First-principles data

Formula & Space group & Functional & Result \\
\hline
CuF & I4$_1$/amd, No. 141 & r²SCAN & electron density of states mass 1.7 m_e; effective density of conduction states at 300 K 5.6e+19 per cm³; distance to the next conduction band 0.30 eV; hole mass 3.9 m_e; hole density of states mass 5.5 m_e; effective density of valence states at 300 K 3.2e+20 per cm³ \\
Li4MgNi3O8 & P2/c & r2SCAN+U & electron density of states mass 1.8 m_e; effective density of conduction states at 300 K 6.2e+19 per cm³; distance to the next conduction band of its spin 0.00 eV; distance to the conduction bottom of the other spin 0.42 eV; hole mass 1.4 m_e; hole density of states mass 1.0 m_e \\
Li2AgCl3 & Fdd2 & r²SCAN & electron density of states mass 0.49 m_e; effective density of conduction states at 300 K 8.7e+18 per cm³; distance to the next conduction band 0.87 eV; hole mass 11 m_e; hole density of states mass 8.8 m_e; effective density of valence states at 300 K 6.6e+20 per cm³ \\
Ba$_4$AlNbO$_8$ & Cmmm, No. 65 & r²SCAN & electron density of states mass 3.3 m_e; effective density of conduction states at 300 K 1.5e+20 per cm³; distance to the next conduction band 0.13 eV; hole mass 1.6 m_e; hole density of states mass 3.2 m_e; effective density of valence states at 300 K 1.5e+20 per cm³ \\
LiSeF$_5$ & Cc, No. 9 & r²SCAN & electron density of states mass 7.4 m_e; effective density of conduction states at 300 K 5e+20 per cm³; distance to the next conduction band 0.34 eV; hole mass 10 m_e; hole density of states mass 18 m_e; effective density of valence states at 300 K 1.9e+21 per cm³ \\
C30H24CoN4O14 & P-1 & r2SCAN+rVV10 & electron density of states mass 1.8 m_e; effective density of conduction states at 300 K 6.3e+19 per cm³; distance to the next conduction band of its spin 0.21 eV; distance to the conduction bottom of the other spin 0.10 eV; hole density of states mass 12 m_e; effective density of valence states at 300 K 1e+21 per cm³ \\
TlSmSe$_2$ & R$\bar{3}$m, No. 166 & r2SCAN+rVV10 & electron density of states mass 2.7 m_e; effective density of conduction states at 300 K 1.1e+20 per cm³; distance to the next conduction band 0.37 eV; hole mass 0.28 m_e; hole density of states mass 0.29 m_e; effective density of valence states at 300 K 4e+18 per cm³ \\
beta-Sm(BH$_4$)$_3$ & - & r²SCAN & electron density of states mass 3.6 m_e; effective density of conduction states at 300 K 1.7e+20 per cm³; distance to the next conduction band 0.00 eV; hole mass 1.2 m_e; hole density of states mass 2.8 m_e; effective density of valence states at 300 K 1.2e+20 per cm³ \\